Relaxed structures from a DFT study of these cases:
- a 2-atom Mn cluster on θ-TaN(0001), with a full layer of NH in the places of the next N
- a single Mn adatom on θ-TaN(0001), with a full layer of NH in the places of the next N
- a 3-atom Mn cluster on θ-TaN(0001), with a full layer of NH in the places of the next N
- a 4-atom Mn cluster on θ-TaN(0001), with a full layer of NH in the places of the next N
- a 5-atom Mn cluster on θ-TaN(0001), with a full layer of NH in the places of the next N
- a 6-atom Mn cluster on θ-TaN(0001), with a full layer of NH in the places of the next N

They can include metastable forms and reference structures, such as a clean host or a free molecule. Learned potentials proposed many of the starting structures, and made any amorphous part.

A slab (H12Mn2N48Ta48, net moment 0.4 μB), relaxed in PBEsol with the first 36 atoms held:
110
Lattice="10.1499 0 0 -5.0749 8.79 0 0 0 29.4" pbc="T T F"
Ta 0 0 2
Ta 5.075 0 2
Ta 2.537 1.465 2
Ta 7.612 1.465 2
Ta 0 2.93 2
Ta 5.075 2.93 2
Ta -2.538 4.395 2
Ta 2.537 4.395 2
Ta 0 5.86 2
Ta 5.075 5.86 2
Ta -2.538 7.325 2
Ta 2.537 7.325 2
N 3.383 0 3.44
N 8.458 0 3.44
N 0.846 1.465 3.44
N 5.921 1.465 3.44
N -1.692 2.93 3.44
N 3.383 2.93 3.44
N 0.846 4.395 3.44
N 5.921 4.395 3.44
N -1.692 5.86 3.44
N 3.383 5.86 3.44
N -4.229 7.325 3.44
N 0.846 7.325 3.44
Ta 0 0 4.88
Ta 5.075 0 4.88
Ta 2.537 1.465 4.88
Ta 7.612 1.465 4.88
Ta 0 2.93 4.88
Ta 5.075 2.93 4.88
Ta -2.538 4.395 4.88
Ta 2.537 4.395 4.88
Ta 0 5.86 4.88
Ta 5.075 5.86 4.88
Ta -2.538 7.325 4.88
Ta 2.537 7.325 4.88
N 3.384 0.001 6.311
N 8.459 0 6.308
N 0.847 1.465 6.311
N 5.919 1.465 6.311
N -1.691 2.93 6.308
N 3.384 2.929 6.311
N 0.845 4.395 6.308
N 5.92 4.394 6.311
N -1.692 5.86 6.308
N 3.383 5.861 6.308
N -4.23 7.324 6.308
N 0.845 7.327 6.311
Ta 5.074 0.002 7.762
Ta 2.539 1.465 7.762
Ta 7.611 1.465 7.756
Ta 0.002 2.931 7.757
Ta 5.074 2.928 7.762
Ta 2.538 4.394 7.756
Ta 7.612 4.392 7.756
Ta -0.003 5.861 7.756
Ta 5.072 5.858 7.756
Ta -2.537 7.326 7.756
Ta 2.537 7.327 7.756
Ta -5.073 8.788 7.757
N 3.384 0.001 9.163
N 8.463 0.005 9.158
N 0.86 1.465 9.165
N 5.92 1.465 9.163
N -1.686 2.925 9.158
N 3.383 2.93 9.163
N 0.847 4.402 9.158
N 5.913 4.383 9.165
N -1.699 5.857 9.158
N 3.376 5.863 9.158
N 0.839 7.338 9.165
N 5.922 7.318 9.158
Ta 0.005 0.001 10.614
Ta 2.515 1.466 10.634
Ta 7.624 1.466 10.6
Ta 0.005 2.93 10.614
Ta 5.086 2.949 10.635
Ta 2.532 4.406 10.599
Ta 7.609 4.391 10.613
Ta -0.002 5.865 10.613
Ta 5.072 5.856 10.613
Ta -2.543 7.315 10.598
Ta 2.535 7.33 10.614
Ta 0.011 8.771 10.635
N 8.46 0.002 11.845
N -1.689 2.93 11.844
N 0.846 4.398 11.844
N -1.694 5.859 11.843
N 3.381 5.862 11.844
N 5.921 7.323 11.843
N 0.833 1.466 11.857
N 5.942 1.465 11.941
N 3.372 2.949 11.94
N 5.928 4.409 11.857
N 0.853 7.313 11.857
N -1.703 8.771 11.938
H 6.525 1.465 12.794
H 3.079 3.458 12.789
H -1.996 8.264 12.789
H 0.865 1.464 12.879
Mn 4.227 1.464 12.876
H -1.655 2.938 12.864
H 0.817 4.422 12.864
H 5.918 4.392 12.878
H -1.703 5.821 12.863
H 3.371 5.897 12.864
H 0.839 7.334 12.878
H 5.893 7.295 12.863
H 3.42 8.779 12.865
Mn 4.194 1.443 15.009

A slab (H12Mn2N48Ta48, net moment 2.6 μB), relaxed in PBEsol with the first 36 atoms held:
110
Lattice="10.1499 0 0 -5.0749 8.79 0 0 0 29.4" pbc="T T F"
Ta 0 0 2
Ta 5.075 0 2
Ta 2.537 1.465 2
Ta 7.612 1.465 2
Ta 0 2.93 2
Ta 5.075 2.93 2
Ta -2.538 4.395 2
Ta 2.537 4.395 2
Ta 0 5.86 2
Ta 5.075 5.86 2
Ta -2.538 7.325 2
Ta 2.537 7.325 2
N 3.383 0 3.44
N 8.458 0 3.44
N 0.846 1.465 3.44
N 5.921 1.465 3.44
N -1.692 2.93 3.44
N 3.383 2.93 3.44
N 0.846 4.395 3.44
N 5.921 4.395 3.44
N -1.692 5.86 3.44
N 3.383 5.86 3.44
N -4.229 7.325 3.44
N 0.846 7.325 3.44
Ta 0 0 4.88
Ta 5.075 0 4.88
Ta 2.537 1.465 4.88
Ta 7.612 1.465 4.88
Ta 0 2.93 4.88
Ta 5.075 2.93 4.88
Ta -2.538 4.395 4.88
Ta 2.537 4.395 4.88
Ta 0 5.86 4.88
Ta 5.075 5.86 4.88
Ta -2.538 7.325 4.88
Ta 2.537 7.325 4.88
N 3.385 0.001 6.31
N 8.457 0 6.311
N 0.846 1.465 6.31
N 5.921 1.465 6.312
N 3.384 2.929 6.31
N 8.458 2.928 6.31
N 0.844 4.395 6.309
N 5.92 4.393 6.308
N -1.691 5.86 6.309
N 3.379 5.861 6.308
N -4.229 7.327 6.307
N 0.847 7.326 6.312
Ta 5.072 5.862 7.74
Ta 5.078 0.002 7.762
Ta 10.149 -0.001 7.757
Ta 2.539 1.464 7.76
Ta 7.611 1.463 7.764
Ta -0.001 2.928 7.758
Ta 5.075 2.931 7.761
Ta -2.537 4.396 7.753
Ta 2.535 4.394 7.754
Ta -0.002 5.86 7.76
Ta -2.535 7.327 7.753
Ta 2.536 7.327 7.763
N 5.927 4.411 9.13
N -4.223 7.325 9.134
N 0.838 1.459 9.165
N 5.923 1.474 9.175
N 3.385 2.932 9.165
N 8.448 2.93 9.169
N 0.844 4.395 9.163
N -1.697 5.86 9.154
N 3.374 5.86 9.153
N 0.858 7.319 9.177
N -1.69 8.782 9.165
N 3.384 8.787 9.173
Ta 0.015 0.013 10.626
Ta 2.535 1.46 10.617
Ta 7.611 1.459 10.624
Ta -0.007 2.928 10.621
Ta 2.523 4.386 10.599
Ta 7.611 4.386 10.62
Ta 0.002 5.861 10.616
Ta 5.071 5.856 10.572
Ta -2.52 7.339 10.616
Ta 2.519 7.321 10.649
Ta 0.006 8.787 10.627
Ta 5.08 2.943 10.659
N 3.392 0.014 11.853
N 0.856 1.475 11.851
N 5.926 1.457 11.864
N 3.364 2.929 11.851
N 8.463 2.912 11.854
N 0.84 4.395 11.851
N 5.901 4.38 11.859
N -1.747 5.85 11.95
N 3.372 5.83 11.911
N -4.194 7.32 11.857
N 0.826 7.316 11.867
N 3.407 8.759 11.988
H 8.192 0.522 12.81
H 3.232 5.288 12.777
H -1.184 5.77 12.808
Mn 6.588 5.793 12.773
H 0.846 1.463 12.871
H 5.887 1.523 12.882
H 3.388 2.901 12.871
H 8.389 3.03 12.866
H 0.867 4.352 12.871
H 0.849 7.329 12.887
Mn 4.396 7.26 12.922
H -1.713 8.77 12.872
H 5.423 6.119 13.942
H 7.153 5.087 14.064

A slab (H12Mn2N48Ta48, net moment 3.9 μB), relaxed in r2SCAN+rVV10 with the first 36 atoms held:
110
Lattice="10.1499 0 0 -5.0749 8.79 0 0 0 29.4" pbc="T T F"
Ta 0 0 2
Ta 5.075 0 2
Ta 2.537 1.465 2
Ta 7.612 1.465 2
Ta 0 2.93 2
Ta 5.075 2.93 2
Ta -2.538 4.395 2
Ta 2.537 4.395 2
Ta 0 5.86 2
Ta 5.075 5.86 2
Ta -2.538 7.325 2
Ta 2.537 7.325 2
N 3.383 0 3.44
N 8.458 0 3.44
N 0.846 1.465 3.44
N 5.921 1.465 3.44
N -1.692 2.93 3.44
N 3.383 2.93 3.44
N 0.846 4.395 3.44
N 5.921 4.395 3.44
N -1.692 5.86 3.44
N 3.383 5.86 3.44
N -4.229 7.325 3.44
N 0.846 7.325 3.44
Ta 0 0 4.88
Ta 5.075 0 4.88
Ta 2.537 1.465 4.88
Ta 7.612 1.465 4.88
Ta 0 2.93 4.88
Ta 5.075 2.93 4.88
Ta -2.538 4.395 4.88
Ta 2.537 4.395 4.88
Ta 0 5.86 4.88
Ta 5.075 5.86 4.88
Ta -2.538 7.325 4.88
Ta 2.537 7.325 4.88
N 0.847 1.463 6.318
N 5.919 1.463 6.311
N -1.692 2.931 6.312
N 3.382 2.928 6.316
N 0.848 4.396 6.311
N 5.918 4.399 6.317
N -1.694 5.864 6.317
N 3.387 5.861 6.319
N -4.229 7.325 6.322
N 0.848 7.325 6.316
N -1.695 8.787 6.319
N 3.385 8.788 6.318
Ta 2.538 1.461 7.772
Ta 7.61 1.466 7.759
Ta 0 2.932 7.759
Ta 5.073 2.929 7.764
Ta -2.54 4.399 7.765
Ta 2.54 4.395 7.768
Ta 0.001 5.862 7.764
Ta 5.076 5.863 7.784
Ta -2.541 7.325 7.784
Ta 2.541 7.323 7.772
Ta -5.072 8.784 7.771
Ta -0.001 8.788 7.768
N 8.459 0.004 9.178
N 0.841 1.466 9.178
N 5.923 1.46 9.167
N -1.696 2.937 9.165
N 3.371 2.917 9.18
N 0.849 4.39 9.167
N 5.916 4.4 9.182
N -1.694 5.867 9.182
N 3.392 5.859 9.197
N -4.232 7.329 9.212
N 0.864 7.329 9.18
N -1.696 8.782 9.197
Ta -0.046 0.08 10.631
Ta 7.599 1.478 10.617
Ta -0.005 2.948 10.617
Ta 5.069 2.913 10.624
Ta -2.532 4.384 10.633
Ta 2.547 4.389 10.631
Ta 0.017 5.857 10.624
Ta 0 8.778 10.631
Ta 2.545 1.477 10.665
Ta 5.101 5.823 10.692
Ta -2.518 7.284 10.692
Ta 2.523 7.324 10.665
N 5.917 1.457 11.869
N -1.69 2.926 11.87
N 3.391 2.937 11.883
N 5.925 4.318 11.875
N 0.855 4.395 11.869
N -1.627 5.817 11.874
N 0.836 7.322 11.883
N 3.394 0 12.006
N 8.428 0.021 11.995
N 0.843 1.501 11.995
N 3.378 5.851 12.006
N -3.973 6.882 12.433
H 3.982 0.043 12.84
H 8.102 0.607 12.767
H 0.498 2.079 12.765
H 3.049 5.364 12.842
H 5.915 1.509 12.881
H 3.39 2.91 12.895
H -1.727 2.99 12.881
H 5.873 4.247 12.883
H 0.811 4.423 12.881
H -1.54 5.827 12.883
H 0.86 7.309 12.895
Mn 4.367 7.395 12.885
Mn -3.513 8.705 12.885
H -3.538 6.128 12.961

A slab (H12Mn2N48Ta48), relaxed in RPBE with the first 36 atoms held:
110
Lattice="10.1499 0 0 -5.0749 8.79 0 0 0 29.4" pbc="T T F"
Ta 0 0 2
Ta 5.075 0 2
Ta 2.537 1.465 2
Ta 7.612 1.465 2
Ta 0 2.93 2
Ta 5.075 2.93 2
Ta -2.538 4.395 2
Ta 2.537 4.395 2
Ta 0 5.86 2
Ta 5.075 5.86 2
Ta -2.538 7.325 2
Ta 2.537 7.325 2
N 3.383 0 3.44
N 8.458 0 3.44
N 0.846 1.465 3.44
N 5.921 1.465 3.44
N -1.692 2.93 3.44
N 3.383 2.93 3.44
N 0.846 4.395 3.44
N 5.921 4.395 3.44
N -1.692 5.86 3.44
N 3.383 5.86 3.44
N -4.229 7.325 3.44
N 0.846 7.325 3.44
Ta 0 0 4.88
Ta 5.075 0 4.88
Ta 2.537 1.465 4.88
Ta 7.612 1.465 4.88
Ta 0 2.93 4.88
Ta 5.075 2.93 4.88
Ta -2.538 4.395 4.88
Ta 2.537 4.395 4.88
Ta 0 5.86 4.88
Ta 5.075 5.86 4.88
Ta -2.538 7.325 4.88
Ta 2.537 7.325 4.88
N 0.847 1.463 6.339
N 5.919 1.463 6.332
N -1.692 2.931 6.333
N 3.382 2.929 6.337
N 0.848 4.396 6.332
N 5.919 4.399 6.339
N -1.694 5.864 6.338
N 3.387 5.861 6.341
N -4.229 7.325 6.343
N 0.847 7.325 6.337
N -1.695 8.787 6.341
N 3.384 8.788 6.339
Ta 2.537 1.461 7.816
Ta 7.61 1.465 7.802
Ta 0.001 2.932 7.802
Ta 5.073 2.93 7.807
Ta -2.54 4.399 7.808
Ta 2.541 4.396 7.812
Ta 0.001 5.861 7.807
Ta 5.077 5.864 7.829
Ta -2.542 7.325 7.829
Ta 2.541 7.323 7.816
Ta -5.072 8.784 7.815
Ta -0.003 8.787 7.812
N 8.457 0.002 9.239
N 0.845 1.467 9.239
N 5.921 1.458 9.23
N -1.695 2.935 9.227
N 3.37 2.917 9.246
N 0.852 4.391 9.23
N 5.916 4.4 9.248
N -1.694 5.867 9.248
N 0.863 7.33 9.246
N 3.398 5.862 9.263
N -4.232 7.33 9.273
N -1.701 8.778 9.263
Ta -0.044 0.077 10.72
Ta 7.599 1.476 10.699
Ta -0.003 2.947 10.699
Ta 5.068 2.91 10.707
Ta -2.531 4.383 10.715
Ta 2.553 4.394 10.717
Ta 0.02 5.856 10.707
Ta -0.007 8.776 10.717
Ta 2.542 1.475 10.756
Ta 5.112 5.832 10.795
Ta -2.532 7.279 10.795
Ta 2.527 7.326 10.756
N 5.914 1.454 11.972
N -1.69 2.927 11.973
N 3.391 2.937 11.989
N 5.926 4.305 11.979
N 0.858 4.395 11.972
N -1.617 5.81 11.979
N 0.835 7.322 11.989
N 3.387 0.002 12.12
N 8.414 0.029 12.103
N 0.843 1.518 12.103
N 3.379 5.858 12.12
N -3.941 6.825 12.647
H 8.095 0.576 12.91
H 0.528 2.067 12.911
H 3.925 0.057 12.992
H 5.913 1.502 12.99
H 3.391 2.917 13.007
H -1.721 2.981 12.989
H 5.883 4.229 12.993
H 0.817 4.42 12.99
H 3.064 5.42 12.993
H -1.53 5.81 12.993
H 0.853 7.312 13.007
Mn 4.415 7.423 12.961
Mn -3.561 8.678 12.962
H -3.511 6.08 13.2

A slab (H12Mn2N48Ta48, net moment 5.1 μB), relaxed in r2SCAN+rVV10 with the first 36 atoms held:
110
Lattice="10.1499 0 0 -5.0749 8.79 0 0 0 29.4" pbc="T T F"
Ta 0 0 2
Ta 5.075 0 2
Ta 2.537 1.465 2
Ta 7.612 1.465 2
Ta 0 2.93 2
Ta 5.075 2.93 2
Ta -2.538 4.395 2
Ta 2.537 4.395 2
Ta 0 5.86 2
Ta 5.075 5.86 2
Ta -2.538 7.325 2
Ta 2.537 7.325 2
N 3.383 0 3.44
N 8.458 0 3.44
N 0.846 1.465 3.44
N 5.921 1.465 3.44
N -1.692 2.93 3.44
N 3.383 2.93 3.44
N 0.846 4.395 3.44
N 5.921 4.395 3.44
N -1.692 5.86 3.44
N 3.383 5.86 3.44
N -4.229 7.325 3.44
N 0.846 7.325 3.44
Ta 0 0 4.88
Ta 5.075 0 4.88
Ta 2.537 1.465 4.88
Ta 7.612 1.465 4.88
Ta 0 2.93 4.88
Ta 5.075 2.93 4.88
Ta -2.538 4.395 4.88
Ta 2.537 4.395 4.88
Ta 0 5.86 4.88
Ta 5.075 5.86 4.88
Ta -2.538 7.325 4.88
Ta 2.537 7.325 4.88
N 3.384 0.001 6.316
N 8.458 0 6.314
N 0.847 1.465 6.316
N 5.919 1.465 6.316
N -1.692 2.93 6.314
N 3.384 2.929 6.316
N 0.845 4.395 6.314
N 5.92 4.394 6.316
N -1.692 5.86 6.314
N 3.383 5.861 6.314
N -4.23 7.325 6.314
N 0.845 7.326 6.316
Ta 0.002 -0.001 7.769
Ta 5.074 0.002 7.774
Ta 2.54 1.465 7.773
Ta 7.612 1.465 7.768
Ta 0.002 2.931 7.769
Ta 5.074 2.928 7.774
Ta 2.537 4.395 7.767
Ta 7.612 4.393 7.769
Ta -0.002 5.862 7.768
Ta 5.073 5.859 7.769
Ta -2.538 7.325 7.767
Ta 2.537 7.328 7.769
N 3.383 0 9.182
N 8.462 0.005 9.175
N 0.859 1.465 9.182
N 5.92 1.465 9.183
N -1.688 2.925 9.175
N 3.383 2.93 9.182
N 0.848 4.401 9.175
N 5.914 4.384 9.182
N -1.698 5.859 9.175
N 3.377 5.861 9.175
N 0.839 7.336 9.182
N 5.923 7.32 9.175
Ta 0.008 0.003 10.639
Ta 7.618 1.465 10.625
Ta 0.008 2.927 10.639
Ta 2.534 4.401 10.622
Ta 7.606 4.389 10.638
Ta -0.002 5.868 10.638
Ta 5.073 5.852 10.638
Ta -2.541 7.319 10.623
Ta 2.531 7.331 10.638
Ta 2.518 1.465 10.658
Ta 5.085 2.947 10.66
Ta 0.01 8.774 10.66
N 0.83 1.465 11.886
N -1.69 2.931 11.873
N 0.844 4.397 11.872
N 5.929 4.411 11.885
N -1.692 5.858 11.872
N 3.383 5.862 11.872
N 0.855 7.309 11.885
N 5.919 7.324 11.872
N 3.385 8.789 11.873
N 5.926 1.465 11.989
N 3.379 2.938 11.981
N -1.695 8.782 11.982
H 6.564 1.465 12.788
H 3.062 3.484 12.785
H -2.015 8.234 12.784
H 0.837 1.464 12.899
H -1.653 2.95 12.885
H 0.812 4.421 12.884
H 5.937 4.422 12.897
H -1.697 5.816 12.883
H 3.377 5.903 12.883
H 0.863 7.295 12.897
H 5.886 7.3 12.884
H 3.423 8.769 12.885
Mn 4.223 1.466 13.059
Mn 3.955 1.526 15.54

A slab (H12Mn2N48Ta48), relaxed in RPBE with the first 36 atoms held:
110
Lattice="10.1499 0 0 -5.0749 8.79 0 0 0 29.4" pbc="T T F"
Ta 0 0 2
Ta 5.075 0 2
Ta 2.537 1.465 2
Ta 7.612 1.465 2
Ta 0 2.93 2
Ta 5.075 2.93 2
Ta -2.538 4.395 2
Ta 2.537 4.395 2
Ta 0 5.86 2
Ta 5.075 5.86 2
Ta -2.538 7.325 2
Ta 2.537 7.325 2
N 3.383 0 3.44
N 8.458 0 3.44
N 0.846 1.465 3.44
N 5.921 1.465 3.44
N -1.692 2.93 3.44
N 3.383 2.93 3.44
N 0.846 4.395 3.44
N 5.921 4.395 3.44
N -1.692 5.86 3.44
N 3.383 5.86 3.44
N -4.229 7.325 3.44
N 0.846 7.325 3.44
Ta 0 0 4.88
Ta 5.075 0 4.88
Ta 2.537 1.465 4.88
Ta 7.612 1.465 4.88
Ta 0 2.93 4.88
Ta 5.075 2.93 4.88
Ta -2.538 4.395 4.88
Ta 2.537 4.395 4.88
Ta 0 5.86 4.88
Ta 5.075 5.86 4.88
Ta -2.538 7.325 4.88
Ta 2.537 7.325 4.88
N 3.384 0.001 6.338
N 8.458 0 6.335
N 0.847 1.465 6.338
N 5.919 1.465 6.338
N -1.692 2.93 6.335
N 3.384 2.929 6.338
N 0.846 4.395 6.335
N 5.92 4.393 6.338
N -1.692 5.86 6.335
N 3.383 5.86 6.335
N -4.23 7.325 6.335
N 0.845 7.327 6.338
Ta 0.002 -0.001 7.812
Ta 5.074 0.002 7.819
Ta 2.539 1.465 7.819
Ta 7.612 1.465 7.812
Ta 0.002 2.931 7.812
Ta 5.074 2.928 7.82
Ta 2.538 4.395 7.812
Ta 7.612 4.393 7.812
Ta -0.002 5.861 7.812
Ta 5.073 5.858 7.812
Ta -2.538 7.325 7.811
Ta 2.537 7.327 7.812
N 3.383 0.001 9.248
N 8.462 0.005 9.239
N 0.861 1.465 9.249
N 5.92 1.465 9.249
N -1.687 2.925 9.239
N 3.384 2.929 9.249
N 0.848 4.401 9.239
N 5.913 4.382 9.249
N -1.698 5.858 9.239
N 3.377 5.861 9.239
N 0.838 7.338 9.249
N 5.922 7.319 9.239
Ta 0.005 0 10.724
Ta 7.62 1.465 10.71
Ta 0.006 2.93 10.724
Ta 2.533 4.402 10.711
Ta 7.609 4.39 10.724
Ta -0.003 5.865 10.724
Ta 5.072 5.855 10.724
Ta -2.542 7.318 10.709
Ta 2.534 7.33 10.724
Ta 2.52 1.465 10.754
Ta 5.083 2.945 10.755
Ta 0.008 8.775 10.753
N 8.459 0 11.982
N 0.827 1.465 11.995
N -1.69 2.93 11.981
N 0.845 4.396 11.982
N 5.931 4.412 11.995
N -1.693 5.859 11.981
N 3.382 5.861 11.982
N 0.855 7.309 11.995
N 5.92 7.324 11.981
N 5.933 1.465 12.102
N 3.377 2.941 12.104
N -1.699 8.777 12.099
H 6.557 1.467 12.917
H 3.066 3.481 12.919
H -2.009 8.24 12.916
H 0.823 1.465 13.013
H -1.654 2.943 12.999
H 0.815 4.422 12.999
H 5.935 4.42 13.013
H -1.7 5.821 12.998
H 3.376 5.899 12.999
H 0.855 7.308 13.013
H 5.891 7.298 12.998
H 3.421 8.777 12.999
Mn 4.228 1.461 13.185
Mn 4.224 1.436 15.605

A slab (H12Mn3N48Ta48, net moment 5.8 μB), relaxed in PBEsol with the first 36 atoms held:
111
Lattice="10.1499 0 0 -5.0749 8.79 0 0 0 29.4" pbc="T T F"
Ta 0 0 2
Ta 5.075 0 2
Ta 2.537 1.465 2
Ta 7.612 1.465 2
Ta 0 2.93 2
Ta 5.075 2.93 2
Ta -2.538 4.395 2
Ta 2.537 4.395 2
Ta 0 5.86 2
Ta 5.075 5.86 2
Ta -2.538 7.325 2
Ta 2.537 7.325 2
N 3.383 0 3.44
N 8.458 0 3.44
N 0.846 1.465 3.44
N 5.921 1.465 3.44
N -1.692 2.93 3.44
N 3.383 2.93 3.44
N 0.846 4.395 3.44
N 5.921 4.395 3.44
N -1.692 5.86 3.44
N 3.383 5.86 3.44
N -4.229 7.325 3.44
N 0.846 7.325 3.44
Ta 0 0 4.88
Ta 5.075 0 4.88
Ta 2.537 1.465 4.88
Ta 7.612 1.465 4.88
Ta 0 2.93 4.88
Ta 5.075 2.93 4.88
Ta -2.538 4.395 4.88
Ta 2.537 4.395 4.88
Ta 0 5.86 4.88
Ta 5.075 5.86 4.88
Ta -2.538 7.325 4.88
Ta 2.537 7.325 4.88
N 3.382 0 6.31
N 8.46 0 6.31
N 0.846 1.464 6.31
N 5.921 1.465 6.308
N -1.692 2.93 6.308
N 3.382 2.928 6.31
N 0.845 4.396 6.308
N 5.92 4.394 6.308
N -1.693 5.861 6.31
N 3.382 5.86 6.308
N -4.229 7.326 6.31
N 0.846 7.325 6.308
Ta 0.003 0 7.761
Ta 5.074 0 7.756
Ta 2.536 1.463 7.761
Ta 7.615 1.466 7.757
Ta 0 2.93 7.755
Ta 5.074 2.928 7.757
Ta 2.535 4.394 7.757
Ta 7.61 4.397 7.757
Ta -0.001 5.863 7.757
Ta 5.075 5.861 7.755
Ta -2.538 7.327 7.761
Ta 2.54 7.324 7.757
N 3.384 0 9.163
N 8.472 0 9.166
N 0.846 1.464 9.161
N 5.925 1.46 9.158
N -1.691 2.937 9.158
N 3.377 2.919 9.165
N 0.839 4.397 9.158
N 5.914 4.393 9.158
N -1.699 5.871 9.165
N 3.384 5.853 9.157
N -4.23 7.325 9.162
N 0.85 7.33 9.159
Ta 10.133 0 10.634
Ta 2.546 1.48 10.633
Ta 7.619 1.464 10.615
Ta -0.008 2.94 10.6
Ta 5.07 2.925 10.617
Ta 2.534 4.389 10.616
Ta 7.608 4.4 10.616
Ta 5.067 5.848 10.6
Ta -0.005 5.864 10.617
Ta -2.529 7.31 10.632
Ta 2.544 7.324 10.616
Ta 0.016 8.789 10.601
N 5.923 1.464 11.846
N -1.692 2.932 11.845
N 0.843 4.393 11.846
N 5.918 4.396 11.847
N 3.383 5.857 11.846
N 0.848 7.324 11.846
N 3.395 0 11.932
N 0.837 1.475 11.929
N 3.39 2.943 11.857
N -1.686 5.846 11.857
N 5.912 7.315 11.929
N 3.37 8.789 11.856
H 4.011 0.003 12.764
H 0.536 2.008 12.766
H 5.61 6.786 12.769
Mn 1.724 0.001 12.933
H 8.473 0.002 12.877
H 5.959 1.48 12.867
H 3.367 2.921 12.882
H 8.437 2.963 12.866
H 0.845 4.422 12.868
H 5.919 4.376 12.869
H 3.362 5.835 12.867
H -1.709 5.877 12.882
H 0.885 7.318 12.867
Mn 1.921 1.269 14.899
Mn -3.182 7.536 14.907

A slab (H12Mn3N48Ta48, net moment 3.2 μB), relaxed in PBEsol with the first 36 atoms held:
111
Lattice="10.1499 0 0 -5.0749 8.79 0 0 0 29.4" pbc="T T F"
Ta 0 0 2
Ta 5.075 0 2
Ta 2.537 1.465 2
Ta 7.612 1.465 2
Ta 0 2.93 2
Ta 5.075 2.93 2
Ta -2.538 4.395 2
Ta 2.537 4.395 2
Ta 0 5.86 2
Ta 5.075 5.86 2
Ta -2.538 7.325 2
Ta 2.537 7.325 2
N 3.383 0 3.44
N 8.458 0 3.44
N 0.846 1.465 3.44
N 5.921 1.465 3.44
N -1.692 2.93 3.44
N 3.383 2.93 3.44
N 0.846 4.395 3.44
N 5.921 4.395 3.44
N -1.692 5.86 3.44
N 3.383 5.86 3.44
N -4.229 7.325 3.44
N 0.846 7.325 3.44
Ta 0 0 4.88
Ta 5.075 0 4.88
Ta 2.537 1.465 4.88
Ta 7.612 1.465 4.88
Ta 0 2.93 4.88
Ta 5.075 2.93 4.88
Ta -2.538 4.395 4.88
Ta 2.537 4.395 4.88
Ta 0 5.86 4.88
Ta 5.075 5.86 4.88
Ta -2.538 7.325 4.88
Ta 2.537 7.325 4.88
N 8.459 0.001 6.312
N 0.844 1.465 6.312
N 5.922 1.468 6.315
N -1.687 2.922 6.307
N 3.384 2.931 6.312
N 0.842 4.395 6.315
N 5.911 4.395 6.307
N -1.687 5.868 6.307
N 3.384 5.859 6.312
N -4.228 7.322 6.315
N 0.844 7.325 6.312
N -1.691 8.789 6.312
Ta -2.538 4.395 7.706
Ta 5.08 0.009 7.761
Ta 2.537 1.465 7.753
Ta 7.617 1.46 7.766
Ta 0.002 2.923 7.766
Ta 5.068 2.932 7.766
Ta 2.527 4.395 7.761
Ta 0.002 5.867 7.766
Ta 5.068 5.859 7.766
Ta -2.533 7.33 7.766
Ta 2.537 7.325 7.753
Ta -5.07 8.781 7.761
N -1.672 2.896 9.135
N 5.882 4.395 9.135
N -1.672 5.894 9.135
N 8.475 0.001 9.165
N 0.836 1.451 9.165
N 5.934 1.489 9.183
N 3.376 2.945 9.165
N 0.818 4.395 9.183
N 3.376 5.845 9.165
N -4.216 7.301 9.183
N 0.836 7.339 9.165
N -1.675 8.789 9.165
Ta -2.538 4.395 10.393
Ta 5.104 0.051 10.615
Ta 2.537 1.465 10.589
Ta 2.479 4.395 10.615
Ta 2.537 7.325 10.589
Ta -5.046 8.74 10.615
Ta 7.67 1.437 10.69
Ta -0.004 2.866 10.69
Ta 5.021 2.966 10.69
Ta 5.021 5.824 10.69
Ta -0.004 5.924 10.69
Ta -2.48 7.353 10.69
N 3.408 0.075 11.849
N 0.898 1.406 11.849
N 3.306 2.915 11.849
N 3.306 5.875 11.849
N 0.898 7.384 11.849
N 3.408 8.715 11.849
N 5.952 1.52 11.973
N 0.783 4.395 11.973
N -4.197 7.27 11.973
N -1.435 2.486 12.361
N 5.408 4.395 12.361
N -1.435 6.304 12.361
Mn 6.976 3.292 12.493
Mn -1.263 4.395 12.496
Mn -3.174 5.498 12.493
H 3.367 0.103 12.869
H 5.759 1.185 12.925
H 0.943 1.428 12.869
H 3.302 2.865 12.869
H 1.17 4.395 12.925
H 3.302 5.926 12.869
H 0.943 7.362 12.869
H -4.391 7.605 12.925
H 3.367 8.687 12.869
H -1.068 1.849 13.081
H 4.672 4.395 13.081
H -1.068 6.942 13.081
